Simulation summary

[DFT-r2SCAN] La3Au4 (R-3): negative of the reaction energy for N2 uptake = 4.08 eV per molecule, first-step N2 uptake by mass = 1.2 %
[r²SCAN+rVV10] Sr-Pt-Hg compound Sr2PtHg (Amm2, #38): negative of the reaction energy for N2 uptake = 2.10 eV per molecule
[DFT-r2SCAN] orthorhombic NiMnGe: negative of the reaction energy for N2 uptake = 1.50 eV per molecule, first-step N2 uptake by mass = 5.0 %